Simulation summary

Boltzmann equation in PET-OMAD, on a structure that the potential relaxed and DFT didn't run on Sn2Te3 in R-3m, No. 166, temperature: 300 finished: mean ratio of phonon linewidth to phonon frequency at 300 K from the Boltzmann equation with MLIP force constants = 2.46 %, relative weight of the Wigner coherence term in κ_lat at 300 K (BTE with an ML interatomic potential) = 6.51 %, four-phonon scattering fraction for heat-carrying phonons at 300 K (BTE, MLIP) = 12.5 %, MFP below which phonons contribute 50% of κ_lat at 300 K (ML potential, BTE) = 11.0 nm
DFT-r2SCAN run on calcium hafnate in Cmcm, No. 63 finished: theoretical band-gap energy = 3.63 eV
r²SCAN+rVV10 run on Y3Te2S in P-3m1, No. 164 finished: total magnetic moment per atom = 0.00 μB per atom
DFT-r2SCAN run on Ti2Zn2Al in Cmmm, No. 65 finished: V/N = 15.4 Å3/atom
MPB, on r²SCAN+rVV10 with the gap of HSE06 run on BaIn2Te4 in Cccm finished: shortest wavelength with anomalous dispersion in a waveguide = 838 nm
DFT-r2SCAN run on Fe2GeSi in P4/mmm, (103) surface, no spin finished: work function = 4.75 eV
Boltzmann equation in the hybrid HSE06 run on MgNi4O8 in R-3m, No. 166 finished: relative coherence contribution to the lattice thermal conductivity at 300 K (BTE, HSE06) = 1.00 %, mode-averaged relative phonon linewidth ⟨Γ/ω⟩ (HSE06 + BTE, 300 K) = 0.70 %
DFT-r2SCAN run on Zr6Ru7Al16 in Fm-3m, (311) surface finished: specific surface energy = 2.04 J/m²
HSE06, on the structure from r²SCAN run on cadmium stannate in Pbam, No. 55 finished: electronic contribution to the relative permittivity at the HSE06 level = 4.36
r²SCAN+rVV10 run on TlSn2Te3 in P-3m1 finished: plasma frequency for light polarized along a = 3.20 eV, b-axis plasma frequency = 3.20 eV, Drude plasma frequency for E ∥ c = 3.59 eV, ω_p (maximum over directions) = 3.59 eV
isotropic Eliashberg theory in PBEsol run on CaDy4Zn5 in P4/mmm, No. 123 finished: isotropic Eliashberg T_c = 2.7 K
Meep, on r²SCAN run on Ca4Bi3 in I-43d, No. 220 finished: ER of the wire-grid polarizer (WGP) at 248 nm = 26.1 dB, TM transmittance of the wire-grid polarizer at 248 nm = 47 %
G0W0 from HSE06 with spin-orbit coupling run on Y3Ga5O12 in Ia-3d, start: HSE06 finished: theoretical band-gap energy = 6.49 eV; vs observed: band gap = 6.6 eV (garnet, 298 K)
DFT-r2SCAN run on Ni6BeSi in P4/mmm finished: total magnetic moment per atom = 0.24 μB per atom
DFT-r2SCAN run on Mo2B3 in Cmcm, No. 63 finished: E_form = -0.39 eV atom⁻¹
DFT-r2SCAN run on MgMnTe2 in I-42d, No. 122, temperature: 300 finished: r2SCAN BTE 4ph share of heat-carrying phonon scattering at T = 300 K = 27.4 %, thermal-conductivity-weighted median phonon mean free path at 300 K from r2SCAN BTE calculations = 304.5 nm
derived from Eliashberg theory (on r²SCAN's linear response, with PBEsol's spin-orbit correction) run on In4SbTe3 in I4/mmm, No. 139 finished: defect-free depairing current density j_dp = 5.2 MA/cm²
DFT-r2SCAN run on Sc2IrIn in Fm-3m, No. 225 finished: total magnetic moment per atom = 0.00 μB per atom
r²SCAN+rVV10 run on Ga2SnTe in I-42d, No. 122, (2 1 1) surface finished: specific surface energy = 0.64 J/m²
DFT-r2SCAN run on strontium zinc oxysulfide in P6_3mc, No. 186 finished: ρ = 4.35 g/cm3, ΔE vs. competing phases = -3 meV per atom, E_coh = 4.32 eV atom⁻¹
r²SCAN+rVV10 run on Cu2ZnSiTeS3 in Cm finished: bulk modulus B_0 = 80 GPa
r²SCAN+rVV10 run on Mg2TaN3 in Cmc2_1, No. 36 finished: E_form = -1.30 eV atom⁻¹
DFT-r2SCAN run on Pu2ZnGa3 in P6/mmm, No. 191 finished: theoretical band-gap energy = 0.00 eV
G0W0 with spin-orbit coupling run on BiInTe in Pnma, No. 62 finished: theoretical band-gap energy = 0.51 eV
r²SCAN's bands fitted to HSE06's (with spin-orbit coupling) run on aluminum tantalate in C2/m, No. 12 finished: HSE06+SOC band gap of the bands used = 5.75 eV
DFT-r2SCAN run on TbDy2Ru in Pnma, No. 62, (1 0 0) surface finished: specific surface energy = 1.15 J/m²
DFT-r2SCAN run on Ti5C4N in R-3m, No. 166 finished: ρ = 5.00 g/cm3, ΔE vs. competing phases = 8 meV per atom, E_coh = 7.06 eV atom⁻¹, DOS at the Fermi level = 0.20 per eV per atom
DFT-r2SCAN run on Fe3Pb in Pmmn finished: total magnetic moment per atom = 2.09 μB per atom
PBEsol+DMFT at 600 K with a fixed double counting, paramagnetic, from the conductivity under 0.5 eV run on MnFe2Ga3 in Cmmm, No. 65, double counting: fixed, bands: pbesol, kelvin: 600, wavelength: 5000 finished: plasma energy from the DMFT conductivity integrated up to 0.5 eV = 3.74 eV
r²SCAN+rVV10 run on BaMgTe2 in Pnma, No. 62, (1 0 1) surface (remark: perhaps lowered by a distortion) finished: specific surface energy = 0.51 J/m²
DFT-HSE06 run on La3AlO6 in Cmc2_1, No. 36 finished: theoretical E_g^dir = 5.87 eV, theoretical fundamental gap including spin–orbit effects = 5.82 eV
DFT-HSE06 run on Na5CuI4 in I4/mmm finished: theoretical band-gap energy = 1.76 eV